Simulation summary

* trigonal Cd3SSe2 in No. 156: WC enthalpy of formation -0.56 eV atom⁻¹
* trigonal NaKPdC2 in No. 156: HSE06 enthalpy of formation -0.03 eV atom⁻¹
* monoclinic SiSSe in No. 14: LDA enthalpy of formation -0.55 eV atom⁻¹
* Ag3Cd2BiO6 in C2/m: PBEsol enthalpy of formation -0.69 eV atom⁻¹
* trigonal Pt3SSe2Te3 in No. 156: r2SCAN+rVV10 (remark: doubtful: it includes the strain energy of another functional's geometry) enthalpy of formation -0.40 eV atom⁻¹
* Cs2NaRhCl6 in Fm-3m: TM enthalpy of formation -1.61 eV atom⁻¹
* tetragonal BaSrTa2N2Se4 in No. 107: LDA (remark: doubtful: it includes the strain energy of another functional's geometry) enthalpy of formation -1.15 eV atom⁻¹
* monoclinic SrSnP2O8 in No. 12: WC (remark: doubtful: it includes the strain energy of another functional's geometry) enthalpy of formation -2.38 eV atom⁻¹